single platinum adatom on the silicon (100)-(2×1) surface with one hydrogen atom bonded to every dimer atom by r2SCAN+rVV10 (remark: this method missed its lab check on metal adatoms; the adatom is metastable, as it's lower once it enters or rearranges the surface) => adsorption energy referenced to the isolated gas-phase atom (negative if bound) -5.031 eV
cubic InP (F-43m), interstitial H atom neighboring N replacing P (H_i–N_P), charge 0, spin 1/2, about C3v symmetry, nucleus: P with 4 In at 2.55 Å, 2.55 Å from the atom with the most spin, mean of 3 alike by DD-PBE0 on HSE06 geometries => Voronoi atomic spin population ρ 0.062 electrons
amorphous In-Ga-Zn oxide (In:Ga:Zn = 2:3:1), Ga atom (bonded to 5 O; to 4 O without the defect; 2.72 Å from the defect) at interstitial H (charge +1; as a hydroxyl; nearest metals Ga at 2.4 Å, Ga at 2.7 Å, Ga at 2.7 Å, Ga at 3.4 Å and In at 3.5 Å) by LAK on r2SCAN geometries (remark: such values missed their lab check; a learned potential made the glass) => nuclear quadrupole coupling constant C_Q of ⁷¹Ga 24.7 MHz
elementary step SiI2* → SiI* + I* on the Si-terminated (210) surface of HfSi (cell with b < c < a) by harmonic transition-state theory on optB88-vdW//rev-vdW-DF2 (remark: the same calculation in rev-vdW-DF2 missed its lab check on barriers) => log₁₀ of the forward rate constant kf (s⁻¹) at 200 °C 11.2, log₁₀ of the forward rate constant kf (s⁻¹) at 300 °C 11.5, log₁₀ of the forward rate constant kf (s⁻¹) at 400 °C 11.6, log10 of the reverse rate coefficient in s⁻¹ per surface site at 300 °C, for unit coverages of the reacting species 10.7, log10 of the probability of reaction per surface impingement from the gas at 300 °C 0.0
(0001) surface of β-Si3N4 with NH2 and NH coverages of 6.0 and 6.0 nm⁻², C atom (in C2CoNO3; bonded to O and Co; one of 2 alike) of the adsorbed product of the step Co(CO)3(NO) → Co(CO)2(NO)* + CO, coverage 0.67 per nm² by PBEsol ΔSCF on r2SCAN+rVV10 geometries (remark: its lab check passed, but had no case like this; the product may have lower forms; less sure, as electrons probably drifted into a level that the hole pulls down) => BE(C 1s) relative to E_vac of the surface prior to adsorption (single-line experimental calibration) 290.88 eV
H-covered AlN(0001)-2×2 with N adatoms, reaction GeH4(g) + H* → GeH3* + H2(g) (exchange with a surface group; the molecule's H atom bonds to the surface group's H atom, and the rest of the molecule stays on the surface) at a surface N adatom, 1.00 nm² cell by r2SCAN+rVV10 (remark: not checked against measurements; other bonds change too; the product isn't quite the equation's) => ΔE_rxn from the separated reactants to the separated products 2.35 eV, energy required to desorb the gaseous product 0.09 eV
the gas-phase ligand exchange Ir(CH2CHCH2)(CO)3 + Zn(C2H5)2 → Ir(C2H5)(CO)3 + Zn(CH2CHCH2)(C2H5) by r2SCAN-D4//ωB97X-D3(BJ) (remark: not checked against measurements; DFT didn't confirm the whole path; the saddle lies below the separated products; part of the path wasn't followed, so the barrier may be higher) => ΔH‡(298 K) from separated reactants on the singlet surface -1.3 kJ/mol
Pca2₁ ZrO2 with 6.25% Eu on cation sites, compensated by vacancies on 1.56% of O sites, stress-free, one quasi-random Zr30Eu2O63 cell by DFT (LDA) (remark: not checked against measurements) => a-axis lattice parameter 5.216 Å, b-axis lattice constant 5.045 Å, c 5.075 Å
Al7 N8 Sc1 (Cm), Sr replacing Sc (Sr_Sc), an ordered alloy by DFT-r2SCAN => closest strontium–nitrogen distance, charge state 0 2.25 Å, magnitude of the Sr displacement from its lattice site for defect charge 0 0.18 Å
a single Al adatom on Cu(111) under 3% of biaxial compression by transition-state theory on RPBE with r2SCAN+rVV10's prefactor (remark: not checked against measurements; only a scale, as the barrier is under 3 kT) => single-path hopping rate in the most favorable direction at 25 °C 5.2e+11 s⁻¹, single-path hopping rate in the most favorable direction at 100 °C 7.2e+11 s⁻¹, single-path hopping rate in the most favorable direction at 250 °C 1e+12 s⁻¹, single-path hopping rate in the most favorable direction at 400 °C 1.2e+12 s⁻¹
MgAl2O4 spinel (Fd-3m), Sb replacing Mg (Sb_Mg) by DD-RSH-CAM (remark: the host's gap may be too wide) => (0/-1) acceptor level above the valence band 7.47 eV, (0/-1) acceptor level below the conduction band 1.76 eV
monoclinic ZrO2 (P21/c), Os on Zr's site, charge +1, spin 3/2, about C1 symmetry, nucleus: Os with 6 O at 1.90 to 2.04 Å, part of the defect and with the most spin by DFT-HSE06 (remark: transition-metal guests' couplings missed their lab check; much of the isotropic part may be the PAW potential's error; the PAW potential made test molecules' isotropic parts too large; the orbital term is left out, and may be large; the isotropic part lacks core polarization; in a test radical the isotropic part was over 25% off the all-electron value) => isotropic hyperfine interaction constant for the osmium-189 nucleus -304 MHz
Rh (Fm-3m), Be on a lattice site (Be_Rh) by DFT-r2SCAN => q_Bader(Be) 1.50 e, local magnetic moment on Be 0 Bohr magnetons, closest Be-Rh contact 2.64 Å
gas-phase dissociation HfF4(PMe3)⁻ → HfF3(PMe3)⁻ (as loosely held pieces) + F by ωB97M-V//ωB97X-D3(BJ) (remark: not checked against measurements; the ion is at best metastable; a dipole-bound anion wouldn't show in this basis) => ΔE_diss(0 K) 6.14 eV
α-Al2O3, Y replacing Al neighboring Mg replacing Al (Y_Al–Mg_Al), in its lowest form at each charge by DFT-HSE06 (remark: not checked against measurements) => minimum principal component of the elastic dipole tensor, charge state -1, Fermi level at the valence band maximum (positive for expansion) 18.4 eV, intermediate principal value of the elastic dipole tensor (positive = expansive) for charge state -1, Fermi level at the VBM 33.8 eV, largest eigenvalue of the defect force-dipole tensor at charge -1, with the Fermi level at the valence band edge (positive when the defect expands the lattice) 36.9 eV
amorphous HfOF2, top Hf atom (originally bonded to 6 F) carrying 1 PMe3, 1.39 nm² cell by r2SCAN+rVV10 (remark: one site of one small amorphous model) => q_Bader(Hf) 2.80 e, Σq_Bader over the ligands 0.26 e, Δz of the Hf atom (positive outward) 0.13 Å, shortest hafnium–surface bond length 2.09 Å, residual coordination number of the Hf atom to the surface 5
silicon vacancy near the interface between SiO2 and Si0.75Ge0.25(110) strained to the Si lattice, 6.5 Å into the Si0.75Ge0.25 from interface 2, at a site bonded to 2 Ge + 2 Si by HISS (remark: one site in one model; a nearby site is lower; a lower state of another sort isn't counted; the same calculation in HSE06 missed its lab check) => effective correlation energy U_eff at charge state -1 0.48 eV
amorphous indium gallium zinc oxide with an atomic ratio of In:Ga:Zn = 1:3:2, O atom (neighbours Zn at 1.98 Å (which has 5 O), In at 2.05 Å (5 O), In at 2.14 Å (6 O), In at 2.21 Å (6 O)), defect-free, quenched sample 6, 1 eV broadening, energy scale calibrated to ZnO's measured peak by r2SCAN with a full core hole (remark: such values missed their lab check; a learned potential made the glass) => O K-edge absorption onset at a cross section of 0.25 Mb 532.11 eV, normalized first moment of the O K-edge XAS spectrum over 528–548 eV 538.63 eV, photon energy of the 1st of 3 absorption maxima at the oxygen K edge 534.0 eV, energy of the 2nd of 3 peaks in the O K-edge XANES 537.9 eV, position of the 3rd of 3 oxygen K-edge X-ray absorption peaks 539.8 eV
low quartz (SiO2), S replacing O neighboring Hf replacing Si (S_O–Hf_Si), charge +1, spin 1/2, about C1 symmetry, nucleus: Si with 3 O at 1.60 Å and 1 S at 2.13 Å, 2.13 Å from the atom with the most spin by DFT-HSE06 (remark: the isotropic part lacks core polarization) => ²⁹Si isotropic hyperfine coupling constant 26.5 MHz, silicon-29 dipolar hyperfine coupling constant (A∥ − A_iso)/2 0.54 MHz
adsorbate-free Ir(111), surface Ir atom (bonded to H and 9 Ir, and to Si of the adsorbate; 0.1 Å above the adsorbate-free surface's top heavy atom; one of 3 alike) beside the adsorbed product of the step SiH3* → SiH2* + H* (earlier: SiH4 dissociates at its bond to H), coverage 0.98 per nm² by r2SCAN+rVV10 (remark: one H had left the Si atom beforehand, which the equation doesn't show; the product may have lower forms) => iridium–hydrogen bond length 1.79 Å, shortest Ir–Ir bond length 2.71 Å, largest bond length d(Ir–Ir) 2.82 Å, d(Ir–Si_ads) 2.30 Å
O vacancy next to 2 substitutional N on 2 neighboring O sites, near the interface of amorphous SiO2 on amorphous InGaZnO4, 0.7 Å into the amorphous InGaZnO4 from interface 2 by DFT-r2SCAN (remark: one site in one model; shallow levels aren't counted; its depth differs with its charge) => stable charge state at the VBM of amorphous InGaZnO4 2 e, q(EF = E_CBM), a-InGaZnO4 1 e
transition state of the gas-phase ligand exchange Hf(N(CH3)2)4 + BCl3 → Hf(N(CH3)2)3Cl + BCl2N(CH3)2, singlet path, step 2 of 2 by ωB97X-D3(BJ) => r_B–N (bond formed during the reaction) 1.47 Å, boron-nitrogen bond order from Mayer analysis for the bond that the reaction forms 1.08
Si2 Zr1 (Cmcm), Cl randomly substituted for Si, 5.9 per 100 lattice sites, or 9% of the Si sites by r2SCAN on PBEsol geometries => rough proportion of the projected density of states (PDOS) at the Fermi energy due to zirconium 66 %, rough proportion of the projected density of states (PDOS) at the Fermi energy due to silicon 29 %, rough proportion of the projected density of states (PDOS) at the Fermi energy due to chlorine 5 %
wurtzite GaN (P6_3mc), P replacing N neighboring Ca replacing Ga (P_N–Ca_Ga), charge +1, atom: Ga with 3 N at 1.86 to 2.09 Å and 1 P at 2.16 Å, 2.2 Å from the defect by DFT-r2SCAN => ground-state q_Bader(Ga) 1.38 e, shift in the QTAIM atomic charge of Ga from its value in the defect-free crystal -0.23 e
short-circuited Pt(110)/Hf0.5Zr0.5O2(001)/Pt(110) capacitor with a polar Pca2_1 film, 8 cation planes thick, ordered alloy, fcc Pt strained to fit the film, abrupt single-domain model, polarization counted from cubic fluorite by r2SCAN+rVV10 (remark: this method missed its lab check; the electrode is strained by up to 5.7%; an electrode reconstructed; includes any change in the interface's bonding) => ΔφBn on switching P from pointing toward the electrode to pointing away from it -0.82 eV, λ_eff -0.056 Å
W_int inside the layer in free-standing WSi2N4 monolayer by dielectric-dependent range-separated hybrid r2SCAN (remark: such values missed their lab check) => (+2/+1) double donor level above the valence band -0.04 eV, (+2/+1) double donor level below the conduction band 3.30 eV, absolute (+2/+1) transition level (vacuum level = 0) -5.83 eV, (-1/-2) double acceptor level above the valence band 3.34 eV, (-1/-2) double acceptor level below the conduction band -0.08 eV, absolute (-1/-2) transition level (vacuum level = 0) -2.45 eV
perfect crystal of hcp Ru, pulled normal to (10-11) at 0 K with the lateral lattice held and no shear, in its smallest cell, which allows no slip by DFT-PBEsol (remark: not checked against measurements) => ideal tensile strength σ_max (peak normal stress) 49.9 GPa
3C-SiC (F-43m), Y replacing Si (Y_Si), neutral, 1 unpaired electron by r2SCAN + T-matrix and Boltzmann transport (remark: this method missed its lab check; leaves out scattering by the defect's spin or reorientation; may not be converged in the phonon mesh; rough, as it's largely extrapolated to long waves) => lattice thermal conductivity at 300 K for a defect concentration of 1 × 10²¹ cm⁻³ 60.2 W m-1 K-1
amorphous Si2N2O surface carrying 1.7 NH2, 3.4 OH and 3.4 NH per nm², with 3.4 HCl per nm² adsorbed, 1.18 nm² cell by rev-vdW-DF2//r2SCAN+rVV10 (remark: a rebuilt layer, which a real surface needn't reach; one patch of a glass that a learned potential made; the starting surface has a lower form) => ΔV_vac relative to the unmodified surface, referenced to the bulk-like potential in the slab interior 0.80 eV
the reaction CHNH2* → NH2* + CH* on Al/Cu-terminated θ-CuAl2(101) by rev-vdW-DF2 => TS C···N distance (bond cleavage) 2.16 Å, magnitude of the imaginary frequency at the transition state in the rigid-slab approximation 305 cm^-1, Bader charge on the adsorbate in the transition state (net) -1.60 e, zero-point energy contribution to the forward activation barrier -0.12 eV
wurtzite Al0.67Sc0.33N co-doped with 4.17% C and 4.17% O on the anion sublattice, stress-free, one quasi-random Al32Sc16C2N44O2 cell, lowest unconstrained path found for polarization reversal in 48 formula units by DFT-PBEsol (remark: not checked against measurements) => energy barrier to polarisation reversal, ΔEb 61.8 meV per formula unit
the gas-phase ligand exchange Rh(EtCp)(cod) + Al(CH3)3 → Rh(CH3)(cod) + Al(EtCp)(CH3)2, cod: 1,5-cyclooctadiene by ωB97X-D3(BJ) => ΔSTS (298 K, 1 bar, singlet, step 1 of 2, vs. separated reactants) -203.8 J/(mol K), zero-point energy contribution to the transition-state enthalpy relative to the separated reactants (singlet pathway, step 1 of 2) 5.6 kJ/mol